First-principles data

GGA-PBEsol predicts that InAgPBr in P2/m has a formation energy per atom of -0.19 eV/atom.